First-principles data

formula & theory & remark & dissociation energy (T = 0 K) [eV] \\
\hline
the gas-phase dissociation ZrOCl2⁺ → ZrCl2⁺ + O & ωB97M-V//ωB97X-D3(BJ) & not checked against measurements & 4.14 \\
OH⁺ formation by elimination of neutral La(OH)$_2$ from gas-phase La(OH)$_3$⁺ & ωB97M-V//ωB97X-D3(BJ) & not checked against measurements & 9.06 \\
Zn(OSiH$_3$)⁺ formation from gaseous ZnCl(OSiH$_3$)⁺ by neutral loss of Cl & ωB97M-V//ωB97X-D3(BJ) & not checked against measurements & 2.87 \\
FeF(CO)$_2$⁺ formation from gaseous FeF$_2$(CO)$_2$⁺ by neutral loss of F & ωB97M-V//ωB97X-D3(BJ) & not checked against measurements; a ground state's spin is unsure & 2.92 \\
gas-phase dissociation MoCl3(OMe)⁺ → MoCl3⁺ + OCH3 & ωB97M-V//ωB97X-D3(BJ) & not checked against measurements & 4.08 \\
the gas-phase dissociation Ir(NMe2)⁻ → Ir⁻ + NMe2 & ωB97M-V//ωB97X-D3(BJ) & not checked against measurements & 2.17 \\
unimolecular decomposition SnF$_2$(OH)$_2$⁻ → F + SnF(OH)$_2$⁻ in vacuum & ωB97M-V//ωB97X-D3(BJ) & not checked against measurements & 3.10 \\
the gas-phase dissociation SO2I2⁺ (in loosely held pieces) → SOI2 + O⁺ & ωB97M-V//ωB97X-D3(BJ) & not checked against measurements & 9.84 \\
gas-phase bond cleavage in InHI⁻ yielding InH + I⁻ & ωB97M-V//ωB97X-D3(BJ) & not checked against measurements & 0.95 \\
the gas-phase dissociation InMe(vinyl)⁺ → In(vinyl)⁺ + CH3 & ωB97M-V//ωB97X-D3(BJ) & not checked against measurements & 2.72 \\
the gas-phase dissociation GeFBr⁻ → GeBr + F⁻ & ωB97M-V//ωB97X-D3(BJ) & not checked against measurements & 3.25 \\
gas-phase dissociation TiCpH2⁻ → TiCpH⁻ + H & ωB97M-V//ωB97X-D3(BJ) & not checked against measurements; a ground state's spin is unsure & 3.23 \\